DFT results

* P at the Σ9 symmetric tilt grain boundary with [1-10] tilt axis and (114) habit plane in fcc Cu, substituting for Cu on the boundary plane, one solute atom per 1.08 nm²: r²SCAN (remark: this method missed its lab check) dopant or impurity segregation energy, bulk Cu substitutional site as zero (negative if trapped) -0.22 eV